DFT results

[r2SCAN] cubic CaF2, V_Ca–F_i pair, energetically preferred configuration in each charge state (remark: the supercell may bias an open shell's anisotropy; not checked against measurements): lowest (most negative or least positive) strain derivative of the formation energy among defect orientations, (001) biaxial tension, q = 0 = -129 meV/%, largest (most positive or least negative) strain derivative of the formation energy among defect orientations, (001) biaxial tension, q = 0 = -59 meV/%, minimum ∂E_form/∂ε over orientations, uniaxial tension along [110] with lateral relaxation, charge state 0 = -54 meV/%, strain derivative of the defect formation energy for uniaxial stress along [110] (tensile strain positive), charge state 0, maximum over defect orientations = 6 meV/%
[HSE06] bixbyite In2O3 in Ia-3, Mg_In–Zr_In pair, energetically preferred configuration in each charge state (remark: the supercell may bias an open shell's anisotropy; not checked against measurements): (dE_f/dε_∥)_min over orientations, (001) biaxial strain, tension positive, q = +1, EF = E_VBM = 13 meV/%, max. slope of formation energy vs. (001) biaxial tensile strain across orientational variants of the defect, q = +1, EF = VBM = 86 meV/%, strain derivative of the defect formation energy for uniaxial stress along [110] (tensile strain positive), charge state +1, EF at the VBM, minimum over defect orientations = -1 meV/%, formation energy change per unit tensile strain under [110] uniaxial stress, highest value over orientations, q = +1, EF at the valence band maximum = 36 meV/%
[HSE06] quartz (SiO2) in P3_221, C_Si–Zr_Si pair, energetically preferred configuration in each charge state (remark: the supercell may bias an open shell's anisotropy; not checked against measurements): sensitivity of the defect formation energy to biaxial tensile strain in the (001) plane, charge state +1, electron chemical potential at the VBM = -95 meV/%, strain derivative of the defect formation energy for uniaxial stress along [100] (tensile strain positive), charge state +1, EF at the VBM, minimum over defect orientations = -52 meV/%, formation energy change per unit tensile strain under [100] uniaxial stress, highest value over orientations, q = +1, EF at the valence band maximum = -34 meV/%
[DD-r2SCAN] monoclinic HfO2 in P21/c, In on Hf's site next to Ta on Hf's site, in its lowest form at each charge (remark: the supercell may bias an open shell's anisotropy; not checked against measurements): sensitivity of the defect formation energy to biaxial tensile strain in the (001) plane, charge state +1, electron chemical potential at the VBM = 44 meV/%, ∂E_form/∂ε for [100] uniaxial loading with free lateral relaxation, tensile strain positive, charge +1, Fermi energy at the VBM = 23 meV/%
[r2SCAN] cubic Sc2O3, Mg_Sc–N_O pair, energetically preferred configuration in each charge state (remark: the supercell may bias an open shell's anisotropy; not checked against measurements): (dE_f/dε_∥)_min over orientations, (001) biaxial strain, tension positive, q = +2, EF = E_VBM = -99 meV/%, max. slope of formation energy vs. (001) biaxial tensile strain across orientational variants of the defect, q = +2, EF = VBM = 0 meV/%, strain derivative of the defect formation energy for uniaxial stress along [110] (tensile strain positive), charge state +2, EF at the VBM, minimum over defect orientations = -46 meV/%, formation energy change per unit tensile strain under [110] uniaxial stress, highest value over orientations, q = +2, EF at the valence band maximum = 43 meV/%
[r2SCAN] cassiterite (SnO2), point defect Tc_Sn, energetically preferred configuration in each charge state (remark: the supercell may bias an open shell's anisotropy; not checked against measurements): sensitivity of the defect formation energy to biaxial tensile strain in the (001) plane, charge state +2, electron chemical potential at the VBM = 104 meV/%, ∂E_form/∂ε for [100] uniaxial loading with free lateral relaxation, tensile strain positive, charge +2, Fermi energy at the VBM = 21 meV/%
[HSEsol] alpha-Al2O3, C_Al–V_Al pair, energetically preferred configuration in each charge state (remark: the supercell may bias an open shell's anisotropy; not checked against measurements): sensitivity of the defect formation energy to biaxial tensile strain in the (001) plane, charge state -1, electron chemical potential at the VBM = -43 meV/%, strain derivative of the defect formation energy for uniaxial stress along [100] (tensile strain positive), charge state -1, EF at the VBM, minimum over defect orientations = -41 meV/%, formation energy change per unit tensile strain under [100] uniaxial stress, highest value over orientations, q = -1, EF at the valence band maximum = 16 meV/%
[HSE06] MgO in Fm-3m, Ni on Mg's site, in its lowest form at each charge (remark: the supercell may bias an open shell's anisotropy; not checked against measurements): (dE_f/dε_∥)_min over orientations, (001) biaxial strain, tension positive, q = -1, EF = E_VBM = -104 meV/%, max. slope of formation energy vs. (001) biaxial tensile strain across orientational variants of the defect, q = -1, EF = VBM = -13 meV/%, strain derivative of the defect formation energy for uniaxial stress along [110] (tensile strain positive), charge state -1, EF at the VBM, minimum over defect orientations = -50 meV/%, formation energy change per unit tensile strain under [110] uniaxial stress, highest value over orientations, q = -1, EF at the valence band maximum = -6 meV/%
[DD-r2SCAN] HfZrO4 in Pc, La_Zr–Ta_Hf pair, ordered alloy, ground-state structure in each charge state (remark: the supercell may bias an open shell's anisotropy; not checked against measurements): sensitivity of the defect formation energy to biaxial tensile strain in the (001) plane, charge state -1, electron chemical potential at the VBM = -229 meV/%, ∂E_form/∂ε for [100] uniaxial loading with free lateral relaxation, tensile strain positive, charge -1, Fermi energy at the VBM = -28 meV/%
[HSE06] beta-Ga2O3, Li_Ga–Si_Ga pair, energetically preferred configuration in each charge state (remark: the supercell may bias an open shell's anisotropy; not checked against measurements): sensitivity of the defect formation energy to biaxial tensile strain in the (001) plane, charge state +1, electron chemical potential at the VBM = -10 meV/%, ∂E_form/∂ε for [100] uniaxial loading with free lateral relaxation, tensile strain positive, charge +1, Fermi energy at the VBM = -22 meV/%
[DD-r2SCAN] monoclinic ZrO2 in P21/c, Ca on Zr's site next to Ti on Zr's site, in its lowest form at each charge (remark: the pair may not be bound; the supercell may bias an open shell's anisotropy; not checked against measurements): sensitivity of the defect formation energy to biaxial tensile strain in the (001) plane, charge state -3, electron chemical potential at the VBM = -197 meV/%, ∂E_form/∂ε for [100] uniaxial loading with free lateral relaxation, tensile strain positive, charge -3, Fermi energy at the VBM = -164 meV/%
[DD-r2SCAN] quartz-type GeO2, Al_Ge–Y_Ge pair, energetically preferred configuration in each charge state (remark: the supercell may bias an open shell's anisotropy; not checked against measurements): sensitivity of the defect formation energy to biaxial tensile strain in the (001) plane, charge state -1, electron chemical potential at the VBM = -94 meV/%, strain derivative of the defect formation energy for uniaxial stress along [100] (tensile strain positive), charge state -1, EF at the VBM, minimum over defect orientations = -68 meV/%, formation energy change per unit tensile strain under [100] uniaxial stress, highest value over orientations, q = -1, EF at the valence band maximum = 1 meV/%
[HSEsol] Si2N2O in Cmc2_1, N_O–H_i pair, energetically preferred configuration in each charge state (remark: the supercell may bias an open shell's anisotropy; not checked against measurements): sensitivity of the defect formation energy to biaxial tensile strain in the (001) plane, charge state +1, electron chemical potential at the VBM = 28 meV/%, ∂E_form/∂ε for [100] uniaxial loading with free lateral relaxation, tensile strain positive, charge +1, Fermi energy at the VBM = 19 meV/%